Ge(111) with every top Ge atom bearing a single H, etch step (*Ge)GeBr3 + H(g) → *Ge• + GeHBr3(g) (H• breaking the last Ge-Ge back bond), 1.25 nm² cell; r2SCAN+rVV10; zero-point correction to the reaction energy (from the separated reactants to the separated products) 0.20 eV
Si(111), with one H on each top Si atom, etch step (*Si)SiF3 + F(g) → *Si• + SiF4(g) (F• breaking the last Si-Si back bond), 1.15 nm² cell; r2SCAN+rVV10; zero-point correction to the reaction energy (from the separated reactants to the separated products) 0.06 eV
hydroxylated monoclinic HfO2(001) surface bearing 7.6 bridging OH per nm², reaction O-H* + O-AlMe2* → (O)2AlMe* + CH4 (later ligand exchange; following O-H* + AlMe3 → O-AlMe2* + CH4; the grafted Al is bonded to two O and one OH of the surface), 1.06 nm² cell; r2SCAN+rVV10 (remark: other bonds change too); zero-point correction to the reaction energy (to the separated products) -0.05 eV